Formula	Symmetry	Method	Permittivity at 633 nm (ε1)	Permittivity at 633 nm (ε2)
B6C	R-3m	r²SCAN	9.9	5.4
Ca2Ag5Zn5	Pmmm	r²SCAN	-15	8.5
Ti4MoFe3	P4/mmm	r²SCAN	10	38
Y4ZnSeS2	P2/m	r²SCAN	-2.5	10
Ti2MnAl	P4/mmm	r²SCAN	17	30
Pt3Ga4	C2/m	r²SCAN	-0.65	19
CaSc2Au2	P4/mbm	r²SCAN	-7.9	12
Sc2AgIn3	Pmm2	r²SCAN	1.6	21
RhAg2Ga8	C2/m	r²SCAN	-10	40
Ca2YRh4Sb3	P-4m2	r²SCAN	1.5	12
Au6GaAl	I4/mmm	r²SCAN	-12	11
Ba4Re6O19	I23	r²SCAN	1.1	3.2